Simulation summary

| Formula | Symmetry | Case | Method | Result |
|---|---|---|---|---|
| cadmium tin bromide (Cd₂SnBr₆) | - | isolated sheet, same cell size and shape as Mg₂SnBr₆ | LDA+U | electron affinity χ 4.10 eV |
| τ-AlMn | P4/mmm, No. 123 | - | PET-OMat-S (machine-learned potential) | single-crystal elastic constant C44 119.1 GPa; Voigt-Reuss-Hill Poisson ratio ν_VRH 0.232; v_L (polycrystal) 7.139 km s⁻¹; transverse acoustic velocity v_T in polycrystalline form 4.217 km s⁻¹; Debye temperature from elastic constants 587.2 K |